DFT results

When the gas-phase reaction La(NEt2)3 + NH3 → La(NH2)(NEt2)2 + HNEt2 is calculated with ωB97M-V//PBE0-D3(BJ) (remark: not checked against measurements; the saddle lies below the separated products; the reactants first form a complex; the barrier from the reactants' complex may be much higher), the enthalpy of activation at 298 K (one step, relative to separated reactants) is -39.3 kJ/mol, the activation Gibbs energy ΔG‡ at 298 K and 1 bar for a single step, with separated reactants as the zero of energy is 6 kJ/mol, the activation Gibbs energy ΔG‡ at 500 K and 1 bar for a single step, with separated reactants as the zero of energy is 38 kJ/mol and the activation Gibbs energy ΔG‡ at 700 K and 1 bar for a single step, with separated reactants as the zero of energy is 69 kJ/mol.

When the gas-phase reaction ZrEt(OMe)3 → ZrH(OMe)3 + C2H4 is calculated with PBE0-D3(BJ) (remark: not checked against measurements), the enthalpy of activation at 298 K (one step) is 137.4 kJ/mol and the one-step entropy change on activation at 298 K and 1 bar is -16 J/(mol K).

When the gas-phase reaction Al(CH3)Cl2 → AlCl + CH3Cl is calculated with CCSD(T)//PBE0-D3(BJ) (remark: the same calculation in ωB97M-V missed its lab check on main-group barriers), the activation enthalpy at 298 K (one step) is 434.9 kJ/mol.

When the gas-phase reaction Ge(OEt)2 → GeH(OEt) + MeCHO is calculated with CCSD(T)//ωB97M-V (remark: not checked against measurements; the saddle lies below the separated products), the enthalpy of activation at 298 K (one step) is 149.6 kJ/mol.

When the gas-phase reaction WF6 + Si(OH)(NH2)3 → W(OSi(NH2)3)F5 + HF (second reactant: a molecular model of a silanol on nitride; surface modeled: silicon nitride) is calculated with ωB97M-V//ωB97X-D3(BJ) (remark: not checked against measurements), the activation enthalpy ΔH‡ at 298 K for the singlet pathway from isolated reactants is 42.9 kJ/mol.

When the gas-phase reaction Ge(OMe)4 + H2O → Ge(OH)(OMe)3 + MeOH is calculated with ωB97M(2)//PBE0-D3(BJ) (remark: not checked against measurements; the barrier from the reactants' complex may be much higher), the enthalpy of activation at 298 K (one step, relative to separated reactants) is 54.5 kJ/mol.

When the gas-phase abstraction Si(CH3)3(N(CH3)2) + CH3 → Si(CH2)(CH3)2(N(CH3)2) + CH4 is calculated with r2SCAN-D4//ωB97X-D3(BJ) (remark: the same calculation in ωB97M-V missed its lab check on activation energies), the activation enthalpy at 298 K relative to the separated reactants on the doublet surface is 34.6 kJ/mol.

When the gas-phase reaction Rh(MeCp)(CO)2 + NH3 → Rh(NH2)(CO)2 + MeCpH is calculated with PBE0-D3(BJ) (remark: not checked against measurements; the saddle lies below the separated products; the barrier from the reactants' complex may be much higher), the enthalpy of activation at 298 K (one step, relative to separated reactants) is 114.0 kJ/mol and the activation entropy ΔS‡ at 298 K and 1 bar, elementary step, referenced to the isolated reactants is -148 J/(mol K).

When the gas-phase reaction BH2(NEt2) → BH + HNEt2 is calculated with r2SCAN-D4//PBE0-D3(BJ) (remark: not checked against measurements; the saddle lies below the separated products; the program warned about an electronic state), the enthalpy of activation at 298 K (one step) is 427.6 kJ/mol.

We ran PBE0-D3(BJ)//ωB97M-V on the gas-phase reaction BHBr2 → BBr + HBr (remark: the same calculation in ωB97M-V missed its lab check on main-group barriers; the saddle lies below the separated products) and found that its activation enthalpy at 298 K (one step) is 327.1 kJ/mol.

When the gas-phase reaction Hf(CH3)2Cp2 → Hf(CH2)Cp2 + CH4 is calculated with PBE0-D3(BJ) (remark: the same calculation in ωB97M-V missed its lab check on main-group barriers; the saddle lies below the separated products), the activation enthalpy at 298 K (one step) is 168.0 kJ/mol and the activation entropy of an individual reaction step at 298 K and 1 bar is -18 J/(mol K).

When the gas-phase reaction MoO2Br2 + Si(OH)2(OSiH3)2 → MoO2(OSi(OH)(OSiH3)2)Br + HBr (second reactant: a molecular model of a geminal silanol; surface modeled: silica) is calculated with PBE0-D3(BJ)//ωB97X-D3(BJ) (remark: not checked against measurements; another of the model's groups binds in the highest saddle, which may lie too low), the activation enthalpy ΔH‡ at 298 K for the singlet pathway from isolated reactants is 25.7 kJ/mol.

When the gas-phase reaction Al(iPr-amd)Cl2 → AlHCl2 + CH3CH(CH3)NC(CH3)NC(CH3)CH3 (iPr-amd: N,N'-diisopropylacetamidinate) is calculated with ωB97M-V//PBE0-D3(BJ) (remark: this method missed its lab check on main-group barriers; the saddle lies below the separated products; a bond opens before this saddle, over an unknown barrier), the activation enthalpy at 298 K (one step) is 186.4 kJ/mol.

We ran ωB97M-V//PBE0-D3(BJ) on the gas-phase reaction BH2(iBu) → BH + isobutane (remark: not checked against measurements) and found that its enthalpy of activation at 298 K (one step) is 391.7 kJ/mol, its single-step barrier height in Gibbs free energy at 298 K and 1 bar is 391 kJ/mol, its single-step barrier height in Gibbs free energy at 500 K and 1 bar is 392 kJ/mol and its single-step barrier height in Gibbs free energy at 700 K and 1 bar is 392 kJ/mol.

When the gas-phase formation of CH3N(CH3)SiH2SiCl3 and H2 from SiH3N(CH3)2 and SiHCl3 by silylation is calculated with PW6B95-D3(BJ)//ωB97X-D3(BJ) (remark: not checked against measurements), the activation enthalpy ΔH‡ at 298 K for the singlet pathway from isolated reactants is 198.9 kJ/mol.

We ran CCSD(T)//ωB97X-D3(BJ) on the gas-phase silylation AlH(CH3)2 + Si2H6 → AlH(SiH3)(CH3) + SiH3CH3 (remark: not checked against measurements) and found that its activation enthalpy ΔH‡ at 298 K for the singlet pathway from isolated reactants is 135.8 kJ/mol.

We ran CCSD(T)//PBE0-D3(BJ) on the gas-phase reaction Ti(OEt)4 + HF → TiF(OEt)3 + EtOH (remark: not checked against measurements; the reactants first form a complex; the barrier from the reactants' complex may be much higher) and found that its enthalpy of activation at 298 K (one step, relative to separated reactants) is -27.4 kJ/mol.

We ran r2SCAN-D4//ωB97X-D3(BJ) on the gas-phase reaction Al(CH3CH(CH3)O)(CH3)2 + Si(O)(OSiH3)3 → Al(CH3CH(CH2)O)(CH3)2 + Si(OH)(OSiH3)3 (second reactant: a molecular model of a non-bridging oxygen, which is an Si-O radical; surface modeled: silica) (remark: not checked against measurements; the saddle lies below the separated products) and found that its activation enthalpy at 298 K relative to the separated reactants on the doublet surface is -160.1 kJ/mol.

When the gas-phase reaction TiCp(NMe2)3 + SiH4 → TiCpH(NMe2)2 + SiH3(NMe2) is calculated with CCSD(T)//PBE0-D3(BJ) (remark: not checked against measurements; a lower saddle may have been missed), the enthalpy of activation at 298 K (one step, relative to separated reactants) is 82.2 kJ/mol.

When the gas-phase reaction SnCl3(OEt) → SnCl3(OH) + C2H4 is calculated with ωB97M(2)//PBE0-D3(BJ) (remark: not checked against measurements), the enthalpy of activation at 298 K (one step) is 242.3 kJ/mol.

When Si(CH3)4 + BH3 → SiH(CH3)3 + BH2CH3 (gas-phase ligand exchange) is calculated with r2SCAN-D4//ωB97X-D3(BJ) (remark: not checked against measurements), the activation enthalpy ΔH‡ at 298 K for the singlet pathway from isolated reactants is 39.5 kJ/mol.

When the gas-phase reaction PH2Et → PH3 + C2H4 is calculated with r2SCAN-D4//PBE0-D3(BJ) (remark: not checked against measurements), the enthalpy of activation at 298 K (one step) is 269.3 kJ/mol.

When the gas-phase reaction Al(C2H5)F2 → AlHF2 + C2H4 is calculated with PBE0-D3(BJ) (remark: the same calculation in ωB97M-V missed its lab check on main-group barriers), the activation enthalpy at 298 K (one step) is 159.2 kJ/mol and the activation entropy of an individual reaction step at 298 K and 1 bar is -21 J/(mol K).

We ran r2SCAN-D4//ωB97X-D3(BJ) on WCl6 + Al(CH3)3 → W(CH3)Cl5 + Al(CH3)2Cl (gas-phase ligand exchange) (remark: not checked against measurements) and found that its activation enthalpy ΔH‡ at 298 K for the singlet pathway from isolated reactants is 64.4 kJ/mol.

When the gas-phase reaction Si(CH3)3(OC(CH3)(CHC(CH3)(O))) → Si(CH2)(CH3)(OC(CH3)(CHC(CH3)(O))) + CH4 is calculated with RPBE//PBE0-D3(BJ) (remark: the same calculation in ωB97M-V missed its lab check on main-group barriers), the activation enthalpy at 298 K (one step) is 294.4 kJ/mol.

When CuCl + SiH2I2 → CuI + SiH2ClI (gas-phase ligand exchange) is calculated with PW6B95-D3(BJ)//ωB97X-D3(BJ) (remark: not checked against measurements), the activation enthalpy ΔH‡ at 298 K for the singlet pathway from isolated reactants is -46.0 kJ/mol.

When the gas-phase reaction Si(CH3)3(NHSi(CH3)3) + SiH3NHSiH3 → Si(CH3)3(N(SiH3)2) + Si(CH3)3(NH2) (second reactant: a molecular model of an imide bridge; surface modeled: silicon nitride) is calculated with PW6B95-D3(BJ)//ωB97X-D3(BJ) (remark: not checked against measurements), the activation enthalpy ΔH‡ at 298 K for the singlet pathway from isolated reactants is 127.5 kJ/mol.

When the gas-phase reaction SiMe2(NMe2)2 + NH3 → SiMe2(NH2)(NMe2) + HNMe2 is calculated with CCSD(T)//PBE0-D3(BJ) (remark: not checked against measurements; the barrier from the reactants' complex may be much higher), the enthalpy of activation at 298 K (one step, relative to separated reactants) is 135.2 kJ/mol.

We ran ωB97M-V//ωB97X-D3(BJ) on MoO2Cl2 + SiH2Cl2 → MoH(O)2Cl + SiHCl3 (gas-phase ligand exchange) (remark: not checked against measurements) and found that its activation enthalpy ΔH‡ at 298 K for the singlet pathway from isolated reactants is 102.5 kJ/mol.

When the gas-phase reaction AlMeCl2 + NH3 → AlCl2(NH2) + CH4 is calculated with r2SCAN-D4//PBE0-D3(BJ) (remark: not checked against measurements; the barrier from the reactants' complex may be much higher), the enthalpy of activation at 298 K (one step, relative to separated reactants) is -6.4 kJ/mol.

When the gas-phase reaction ZnMe(OtBu) → ZnMe(OH) + Me2C=CH2 is calculated with ωB97M(2)//PBE0-D3(BJ) (remark: not checked against measurements), the enthalpy of activation at 298 K (one step) is 252.4 kJ/mol.

When the gas-phase protolysis WH2Cp2 + HCl → WHCp2Cl + H2 is calculated with PBE0-D3(BJ)//ωB97X-D3(BJ) (remark: the same calculation in ωB97M-V missed its lab check on activation energies), the activation enthalpy ΔH‡ at 298 K for the singlet pathway from isolated reactants is 112.7 kJ/mol.